First-principles data

* Hg2ZnS3 in C2: PBE+D3(BJ) E_form -0.38 eV per atom
* ordered Sn0.25Ge0.75O2 in R-3: TPSS (remark: doubtful: it includes the strain energy of another functional's geometry) E_form -1.56 eV per atom
* TaMoO4 in P-421m: r2SCAN+rVV10 (remark: doubtful: it includes the strain energy of another functional's geometry) E_form -2.55 eV per atom
* WTiO4 in Cmmm: r2SCAN (remark: doubtful: it includes the strain energy of another functional's geometry) E_form -2.62 eV per atom
* AgZn3SbO6 in R-3c: PBEsol E_form -1.09 eV per atom
* β′-molybdic oxide: LDA E_form -2.12 eV per atom; vs experiment: MoO3 (Pnma): formation enthalpy -180 kcal/mol, or -1.95 eV/atom
* LaPIn2O6 in P-3m1: PBEsol E_form -1.71 eV per atom
* MoReS4 in P-3m1: PBE+D3(BJ) E_form -0.71 eV per atom
* Ti5CoSn3 in P63/mcm: PBE E_form -0.37 eV per atom
* HfMoN2 in P-3m1: PBE E_form -0.88 eV per atom
* CoNi2Ge6 in P-3m1: TPSS (remark: doubtful: it includes the strain energy of another functional's geometry) E_form -0.18 eV per atom
* MgZnTi2O6 in Cm: revPBE (remark: doubtful: it includes the strain energy of another functional's geometry) E_form -2.44 eV per atom
* WRuO4 in P-6m2: PBE+D3(BJ) E_form -1.11 eV per atom
* barium pyrovanadate (Ba2V2O7) in Cmcm: PBE+U E_form -2.77 eV per atom
* ZnSe in Fm-3m: r2SCAN+rVV10 (remark: doubtful: it includes the strain energy of another functional's geometry) E_form -0.54 eV per atom; vs experiment: ZnSe (F-43m): formation enthalpy -163 kJ/mol (298 K)
* Th3Ge2 in P4/mbm: r2SCAN E_form -0.76 eV per atom
* W3Ta3PtAg in Pmmm: r2SCAN E_form 0.07 eV per atom
* AuNiO2 in P63/mmc: PBEsol E_form -0.60 eV per atom
* cubic lead zirconium oxide: SCAN (remark: doubtful: it includes the strain energy of another functional's geometry) E_form -2.73 eV per atom
* PbAs2O6 in P-31m: MS2 (remark: doubtful: it includes the strain energy of another functional's geometry) E_form -1.42 eV per atom
* tungstic oxide (WO3) in Cmcm: r2SCAN+rVV10 (remark: doubtful: it includes the strain energy of another functional's geometry) E_form -2.32 eV per atom; vs experiment: WO3 (P21/c): formation enthalpy -819.4 kJ/mol
* Mg2Hg6SeSTe6 in R3m: LDA (remark: doubtful: it includes the strain energy of another functional's geometry) E_form -0.33 eV per atom
* MnFePd6 in P4/mmm: LDA (remark: doubtful: it includes the strain energy of another functional's geometry) E_form -0.09 eV per atom
* NaSnN in P63mc: LDA E_form -0.39 eV per atom
* HfV3O8 in Pmm2: vdW-DF-cx (remark: doubtful: it includes the strain energy of another functional's geometry) E_form -2.74 eV per atom
* AuBiCl4 in Cmmm: LDA (remark: doubtful: it includes the strain energy of another functional's geometry) E_form -0.76 eV per atom
* ordered AlP0.25As0.75 in P-4m2: PBEsol E_form -0.46 eV per atom
* CdBe4SSe4 in Imm2: PET-MAD-S 1.6 (machine-learned potential) E_form -0.92 eV per atom
* Ta2W3Ge5Si5 in Cm: LDA (remark: doubtful: it includes the strain energy of another functional's geometry) E_form -0.27 eV per atom
* IrCoNiPdSi8 in R3m: PBE E_form -0.39 eV per atom
* SnV2CGe2 in I-4m2: r2SCAN+rVV10 (remark: doubtful: it includes the strain energy of another functional's geometry) E_form 0.28 eV per atom
* Bi4FeAl7O18 in P2: PBE+U E_form -2.71 eV per atom